First-principles data

| Crystal | Space group | Case | Theory | Remark | Result |
|---|---|---|---|---|---|
| 3C-carborundum | F-43m | P-for-Si substitution next to interstitial H, 3C polytype, charge +1, spin 1/2, about C3v symmetry, nucleus: C with 1 H at 1.09 Å and 3 Si at 1.86 Å, 2.82 Å from the atom with the most spin | PBEsol on HSE06 geometries | this charge is never the stable one | isotropic HFCC for ¹³C 37.7 MHz; ¹³C anisotropic hyperfine parameter b (A∥ = a + 2b) 4.25 MHz; integrated spin magnetization in the atom's Voronoi volume 0.034 electrons |
| cubic diamond (carbon) | - | Sc substitutional, charge 0, spin 1/2, about Cs symmetry, nucleus: C with 4 C at 1.52 to 1.54 Å, 3.63 Å from the atom with the most spin, mean of 2 alike | r²SCAN on HSE06 geometries | in a test radical the isotropic part was over 25% off the all-electron value | isotropic HFCC for ¹³C 7.95 MHz; ¹³C anisotropic hyperfine parameter b (A∥ = a + 2b) 1.25 MHz |